DFT results

crystal, symmetry, functional, average nearest-neighbor distance at the 10-coordinate Cr site [angstrom]
CrCoSn2, No. 10, DFT-PBEsol, 2.651